First-principles data

Q: What does PBEsol give for CdCs2SeSO6 (R3m) (remark: doubtful)?
A: The mh* (harmonic average over directions) is 6.535 m₀.

Q: What does PBEsol give for Hg2K3RbO4 (Amm2)?
A: The mh* (harmonic average over directions) is 2.393 m₀ and the enthalpy of mixing ΔH_mix from the I4/mmm end members K2HgO2 and Rb2HgO2 is 6.009 meV/atom.

Q: What does LDA give for Hg3CdI5Br3 (Pmm2) (remark: doubtful)?
A: The mh* (harmonic average over directions) is 0.469 m₀.

Task: estimate the PBE result for ZnCdMgO3 (P3m1) (remark: doubtful).
Answer: mh* (harmonic average over directions) 1.116 m₀

Task: estimate the vdW-DF-C09 result for A-type Lu2O3 (P-3m1).
Answer: mh* (harmonic average over directions) 0.849 m₀

Task: estimate the LDA result for Zn2CdMgO4 (Amm2).
Answer: mh* (harmonic average over directions) 0.452 m₀

Task: estimate the PBE+D3(BJ) result for a 2D sheet of SnZr2HfS8 (Cm) (1-layer).
Answer: mh* (harmonic average over directions) 0.386 m₀

Q: What does PBEsol give for Cd5STe4 (Cm) (remark: doubtful: the gap is so narrow that the bands may be inverted)?
A: The mh* (harmonic average over directions) is 0.122 m₀.